Task: estimate the band alignment in G0W0 (on r²SCAN's bands) result for the (001) surface of calcium-ferrite-type CaGa2O4 (Pnma).
Answer: ionisation energy of the most stable surface (G₀W₀) 6.91 eV and G0W0 electron affinity of the most stable surface 1.12 eV